Computed values

hydroxylated m-HfO2(001) at a bridging OH coverage of 7.6 nm⁻², C atom (in C8H24N4Ta; bonded to 3 H and N; one of 8 alike) of the adsorbed product of the step O-H* + Ta(NMe2)5 → O-Ta(NMe2)4* + HNMe2, coverage 0.95 per nm²; r2SCAN ΔSCF on r2SCAN+rVV10 geometries (remark: its lab check passed, but had no case like this; the product may have lower forms); BE(C 1s) relative to E_vac of the surface prior to adsorption (single-line experimental calibration) 290.48 eV
clean anatase TiO2(101) surface, C atom (bonded to H and 2 C; one of 6 alike) of intact adsorbed MgCp2, coverage 0.86 per nm²; PBEsol ΔSCF on r2SCAN+rVV10 geometries (remark: its lab check passed, but had no case like this; partly dissociated, with a bond stretched by over 18%); BE(C 1s) relative to E_vac of the surface prior to adsorption (single-line experimental calibration) 288.86 eV
α-cristobalite SiO2(101) surface with 4.9 OCH3 groups per nm², surface C atom (bonded to 3 H, and to C of the adsorbate; 1.7 Å above the adsorbate-free surface's top heavy atom) beside reacted GaMe3 (split into C2H6Ga (on O) and C2H6 (with CH3 from the slab, with no bond to the surface)), coverage 0.61 per nm²; PBEsol ΔSCF on r2SCAN+rVV10 geometries (remark: its lab check passed, but had no case like this; other products may be lower); BE(C 1s) relative to E_vac of the surface prior to adsorption (single-line experimental calibration) 289.61 eV